Task: estimate the rVV10 result for Hf2Ta2Se2TeS5 in #8.
Answer: V/N 23 Å^3/atom

Q: What does vdW-DF-cx give for the (010) surface of Y3CoTe in P21/m (5.8 Å film) (remark: doubtful: it includes the strain energy of another functional's geometry)?
A: The surface energy γ is 1.3 J/m^2.

Task: estimate the DFT (PBEsol) result for a (010)-cut slab of Hf2CuGe (about 8 Å thick (on the ordered crystal's own axes), with Ni for the outermost Cu).
Answer: electronic DOS in a window of about ±0.2 eV centered on the Fermi energy 0.727 states/eV per atom

Q: What does DFT (PBEsol) give for the (100) surface of Ag2Ga2SSe3 in C2 (16.3 Å film)?
A: The ionization energy is 6.0 eV.

Q: What does DFT (PBEsol) give for the (010) face of Li2NiO3 in #12 (8.4 Å film)?
A: The WF is 5.5 eV.

Task: estimate the HISS result for indium at the tantalum position (In_Ta) (7-fold site) in Ta3B4 in #71 (6.67% In).
Answer: electronic DOS in a window of about ±0.4 eV centered on the Fermi energy 0.197 states/eV per atom

Task: estimate the DFT (PBEsol) result for a neutral In interstitial in InCr4NiSe8 in F-43m (28-atom cell, from the pure elements) (remark: doubtful).
Answer: formation enthalpy 1.2 eV

Q: What does HISS give for a neutral hydrogen interstitial (H_i) in ZrCo3Si2 in #12 (36-atom cell)?
A: The electronic DOS in a window of about ±0.4 eV centered on the Fermi energy is 0.295 states/eV per atom.

Q: What does DFT (PBEsol) give for oxygen at the nitrogen position (O_N) (site 3 of 6) in ScAl2B3N6 in #8 (8.33% O)?
A: The total spin moment per cell is 0.999 μ_B and the maximum atom-resolved spin moment is 0.141 μ_B.

Task: estimate the r2SCAN meta-GGA result for the (010) face of Y2CrMoCSi2 in #8 (3.7 Å film).
Answer: electronic DOS in a window of about ±0.2 eV centered on the Fermi energy 0.521 states/eV per atom

Q: What does r2SCAN meta-GGA give for InAg8Te6 in #1 (close pair)?
A: The electronic DOS in a window of about ±0.4 eV centered on the Fermi energy is 0.296 states/eV per atom.

Q: What does r2SCAN+D3(BJ)-ATM give for the (110) face of Ba3Mg4La in #123 (14.6 Å film)?
A: The electronic DOS in a window of about ±0.2 eV centered on the Fermi energy is 1.065 states/eV per atom.

Q: What does HISS give for the (11-20) face of TiNbMo4Ru2 in #166 (6.6 Å film)?
A: The calculated band gap is 0.0 eV.

Task: estimate the HSE06 hybrid DFT result for NiRe2O8 in #164.
Answer: net spin moment 0.2 Bohr magnetons per atom

Q: What does DFT (PBEsol) give for Hg substituting for In in Ti2MnIn in P4/mmm (1 in 8)?
A: The electronic DOS in a window of about ±0.4 eV centered on the Fermi energy is 0.622 states/eV per atom.

Task: estimate the r2SCAN+SOC result for zirconium at the palladium position (Zr_Pd) (site 1 of 2) in D022 NbPd3 (1 in 27).
Answer: electronic DOS in a window of about ±0.4 eV centered on the Fermi energy 0.524 states/eV per atom